First-principles data

rMGGAC run on Ga2SeS4 (C2/m) finished: hole mass (harmonic mean over directions) = 0.869 m_e
r2SCAN+D4 run on Ag2SiSe3 (Cmc21) finished: hole mass (harmonic mean over directions) = 0.922 m_e
rMS-RPBEl run on Pb4SSeTe2 (R3m) finished: hole mass (harmonic mean over directions) = 0.827 m_e
DFT (LDA) run on SbAsS2F2 (Pmn21) finished: hole mass (harmonic mean over directions) = 0.956 m_e
WC run on CsKH2 (R3m) finished: hole mass (harmonic mean over directions) = 0.834 m_e
SG4 run on SnTiSr4O8 (C2/m, No. 12) (remark: doubtful) finished: hole mass (harmonic mean over directions) = 1.523 m_e
DFT (LDA) run on SbAlO2S (P4mm, No. 99) finished: hole mass (harmonic mean over directions) = 0.484 m_e
DFT-PBEsol run on Al4CdP4S (R3m, No. 160) finished: hole mass (harmonic mean over directions) = 0.412 m_e, shear modulus (Hill average) = 38.75 GPa, Young's modulus (Hill average) = 100.4 GPa, elastic constant C11 = 140.2 GPa, elastic constant C12 = 53.97 GPa
rVV10 run on Ge4S7O (Cm, No. 8) finished: hole mass (harmonic mean over directions) = 0.586 m_e, highest zone-centre vibration of the computed cell = 433.5 cm⁻¹
DFT (r2SCAN) run on PbHgSeTe (Cm) (remark: doubtful: the gap is so narrow that the bands may be inverted) finished: hole mass (harmonic mean over directions) = 0.205 m_e
DFT (r2SCAN) run on Zn2PbCs2Te4 (C2/m, No. 12) (remark: doubtful) finished: hole mass (harmonic mean over directions) = 0.923 m_e
GLLB-SC run on Be2PN3 (Cmc2_1, No. 36) finished: hole mass (harmonic mean over directions) = 1.023 m_e
optB88-vdW run on MoSeTe (Pm, No. 6) finished: hole mass (harmonic mean over directions) = 1.248 m_e
DFT (r2SCAN) run on InCsBr2 (R-3m, No. 166) (remark: doubtful) finished: hole mass (harmonic mean over directions) = 1.663 m_e
vdW-DF3-opt1 run on RbCs3Te2 (P-4m2, No. 115) finished: hole mass (harmonic mean over directions) = 1.735 m_e, shear modulus (Hill average) = 4.04 GPa, Young's modulus (Hill average) = 10.93 GPa, elastic constant C11 = 17.78 GPa, elastic constant C12 = 10.38 GPa
DFT (r2SCAN) run on Li2CaSrP2 (P-3m1, No. 164) finished: hole mass (harmonic mean over directions) = 0.299 m_e